Calculated properties

Calculations on zinc on the silicon site near the interface of a-SiO₂ on a-InGaZnO₄ (1.1 Å into the amorphous SiO2 from interface 1, at a site bonded to 4 O) with r²SCAN (remark: one site in one model; a metastable level in HSE06; includes a wider rearrangement of the stack; involves a charge at which the stack's own anions bond to each other; not converged with the cell's size; the same calculation in HSE06 missed its lab check) yield a transition level above valence band of amorphous InGaZnO4 (0/-1) of 0.06 eV.

Calculations on an O vacancy with added Se near the interface of amorphous Al2O3 on amorphous InGaZnO4 (0.2 Å into the amorphous InGaZnO4 from interface 1) with r²SCAN (remark: one site in one model; the glass itself may hold the carrier; the passivant doesn't stay bonded at the defect; includes a wider rearrangement of the stack; an unsure charge correction; its depth differs with its charge; the same calculation in HSE06 missed its lab check) yield a transition level above valence band of amorphous InGaZnO4 (+6/+4) of 0.32 eV.